Formula & Symmetry & Case & Theory & A(¹³C) principal value (smallest in magnitude) [MHz] & ¹³C hyperfine principal value A$_2$ (intermediate in magnitude) [MHz] & ¹³C hyperfine principal value A$_{zz}$ (largest in magnitude) [MHz] & Core polarisation term of the ¹³C isotropic HFCC [MHz] \\
\hline
4H-SiC & P63mc & Sc on Si's site next to Si on C's site, 4H polytype, charge 0, spin 1/2, on the quasi-cubic site of C and the quasi-cubic site of Si, about C3v symmetry, nucleus: C with 4 Si at 1.96 to 1.99 Å and 1 Sc at 2.28 Å, 4.81 Å from the atom with the most spin & HSE06 & -1.69 & -1.69 & 2.58 & -0.98 \\